Simulation summary

With DFT-PBEsol, we obtain for TiCu₂ (space group P6/mmm) a volume of 12.8 Å³/atom.
Calculations on ordered Cd₀.₅Hg₀.₅P₂ (space group F222) with DFT-PBEsol yield a volume of 21.8 Å³/atom.
Calculations on Hg₅ZnSeSTe₄ (space group P3m1) ((2,2) superlattice) with SevenNet-0 (machine-learned potential) yield a volume of 33.0 Å³/atom.
With HSE12s, we obtain for Pt₃PdCoNiGe₆ (space group Pm) a volume of 14.6 Å³/atom.
Calculations on GdYRu₂Pd₂ (space group Imm2) ((1,1) superlattice) with PET-OMat-S (machine-learned potential) yield a volume of 18.5 Å³/atom.
Calculations on ordered Zr₀.₅Ti₀.₅O₂ (space group Pmmm) ((1,1) superlattice) with DFT-PBEsol yield a volume of 11.6 Å³/atom.
With DFT-PBEsol, we obtain for Hg₅ZnSe₂Te₄ (space group P3m1) a volume of 31.5 Å³/atom.
Calculations on Hf₂Cu₃ (space group P4/nmm) with DFT-PBEsol yield a volume of 15.4 Å³/atom.
With rev-vdW-DF2, we obtain for HfTiS4 (space group P-3m1) (2 + 2 superlattice) a volume of 20.4 Å³/atom.
Calculations on Fe2CuCo2NiCd2 (space group P-4m2) with SevenNet-l3i5 (machine-learned potential) (remark: doubtful: it relaxed to a cell whose proportions differ from the given one's by over 8%) yield a volume of 13.6 Å³/atom.
Calculations on Pt₂Co₃Cu₃ (space group R-3m) ((1,1) superlattice) with DFT-PBEsol yield a volume of 12.1 Å³/atom.
With HSE12s, we obtain for Sc₂SbS (space group R-3m) a volume of 21.1 Å³/atom.